Simulation summary

## monoclinic La<sub>8</sub>Ir<sub>4</sub>Pd in C2/m
DFT (r2SCAN) results
cell volume per atom: 31 Å³/atom